Calculated properties

According to GW (G₀W₀@r²SCAN), TiSn<sub>7</sub>O<sub>16</sub> [Immm] has a Z factor at the valence band edge of 0.76, a Z<sub>CBM</sub> of 0.83 and a computed band gap with SOC of 3.74 eV.